{"formula": "Co2HoP2", "sg": "I4/mmm", "xc": "r2SCAN meta-GGA", "volume [Å³/atom]": 13.5}
{"formula": "B4Ga2Mo2Ti", "sg": "Immm", "xc": "r2SCAN meta-GGA", "volume [Å³/atom]": 10.6}